Computed values

We ran PBEsol on mohite (Cu₂SnS₃) and found that its avg. distance from Sn to its 4 NNs is 2.466 Å. When SnGeSi6 (P2221) (2 + 2 superlattice) is calculated with HSE06, the avg. distance from Sn to its 4 NNs is 2.550 Å.